Q: What does DFT (r2SCAN) give for YRhInGa4 [P4/mmm]?
A: The shear elastic modulus is 48.7 GPa, the elastic modulus (E) is 125 GPa, the Poisson's ratio is 0.28, the crystal density is 7.36 g/cc, the bulk modulus under hydrostatic loading is 93.5 GPa and the universal anisotropy index A^U is 0.14.

Q: What does DFT (r2SCAN) give for CrNi2Rh3 [Cmmm]?
A: The Cr atomic magnetic moment μ(Cr) is -2.59 μ_B.

Task: estimate the DFT (r2SCAN) result for monoclinic Al₃PtCa₃ [C2/m].
Answer: bare plasma frequency ω_pl 3.54 eV, root-mean-square Fermi velocity 4.62 ×10⁵ m/s, ρ·λ 19.9 ×10⁻¹⁶ Ω m², lowest plasma frequency ω_p 2.19 eV, largest principal plasma frequency 5.16 eV and best-axis ρλ 10.4 ×10⁻¹⁶ Ω m²

Task: estimate the DFT (r2SCAN) result for monoclinic ZrCr₂Li₃S₆ [C2/m].
Answer: magnitude of C_Q(Zr) 12.5 MHz and highest-frequency Zr NQR line 3.74 MHz

Q: What does DFT (r2SCAN) give for orthorhombic Ir₅NbTi₆ [Immm]?
A: The bare plasma frequency ω_pl is 4.00 eV, the root-mean-square Fermi velocity is 4.56 ×10⁵ m/s, the ρ·λ is 14.3 ×10⁻¹⁶ Ω m², the lowest plasma frequency ω_p is 3.19 eV, the largest principal plasma frequency is 5.26 eV and the best-axis ρλ is 8.29 ×10⁻¹⁶ Ω m².

Task: estimate the DFT (r2SCAN) result for orthorhombic GaCa₃Ge₃ [Imm2].
Answer: average Bader charge of Ca 1.36 e, average Bader charge of Ga -0.50 e and average Bader charge of Ge -1.19 e

Task: estimate the DFT (r2SCAN) result for tetragonal CuNa₂KO₂ [I4mm].
Answer: zz component of the K electric-field-gradient tensor in its principal axis system 0.76 ×10²¹ V/m², EFG asymmetry parameter η at the K site 0.00, magnitude of C_Q(K) 1.11 MHz, highest-frequency K NQR line 0.555 MHz, zz component of the Na electric-field-gradient tensor in its principal axis system -2.14 ×10²¹ V/m² and EFG asymmetry parameter η at the Na site 0.85

Task: estimate the DFT (r2SCAN) result for orthorhombic Bi₃Pd₅ [Cmcm].
Answer: density of states at the Fermi level with spin-orbit coupling 0.56 per eV per atom

Task: estimate the r2SCAN+U result for MnCrAsO6 [P42nm].
Answer: in-plane (ab) hole effective mass 3.4 m0 and hole effective mass along the c axis 16 m0

Q: What does hybrid DFT (HSE06) give for tetragonal Cu₂GdCeO₂S₂ [P4mm]?
A: The theoretical E_g (direct) is 2.70 eV.

Task: estimate the hybrid DFT (HSE06) result for orthorhombic Te₂SeO₇ [Pmn2₁].
Answer: theoretical E_g (direct) 4.71 eV, bandgap calculated with spin–orbit coupling (SOC) 4.49 eV and theoretical SOC-corrected minimum direct gap 4.62 eV

Task: estimate the r2SCAN+U result for BaHo2NiO5 [Immm].
Answer: m_e* 0.76 m0

Task: estimate the r2SCAN+rVV10 result for monoclinic SnScAgTe₃ [P2₁/m].
Answer: zz component of the Sn electric-field-gradient tensor in its principal axis system -5.94 ×10²¹ V/m² and EFG asymmetry parameter η at the Sn site 0.29

Q: What does r2SCAN+rVV10 give for tetragonal MnRbPS₄ [I4/mcm]?
A: The convex hull distance ΔE_hull is 100 meV atom⁻¹, the energy of cohesion is 3.69 eV/atom and the crystal density is 2.36 g/cc.

Q: What does r2SCAN+U give for Mn4(PO4)3 [Cc]?
A: The electron effective mass along b is 1.2 m0 and the electron effective mass along the c axis is 1.2 m0.

Q: What does DFT (r2SCAN) give for tetragonal CoThGeN [P4/nmm]?
A: The minimum Co–Ge interatomic distance is 2.34 Å and the minimum Th–N interatomic distance is 2.34 Å.